Simulation summary

PBEsol ΔSCF on HSE06 geometries gives a Si atom (bonded to 3 O at 1.63 to 1.64 Å and 1 Si at 2.42 Å; 1.4 Å from the defect's centre; 3.9 Å into the amorphous SiO2 from the interface) at an O vacancy (charge 0; 3.1 Å into the amorphous SiO2 from the interface) in a stack of SiO2/Si(001) (remark: atoms' shifts narrowly missed their lab check; one small model of the interface; the frozen core made Si's shifts 12% too large in test molecules) a Si 2p chemical shift relative to the same atom in the absence of the defect of -0.66 eV, an initial-state Si 2p binding energy shift relative to the same atom in the defect-free structure of -0.13 eV and a ΔE_B^final(Si 2p), screening term only, vs. the same atom without the defect of -0.53 eV.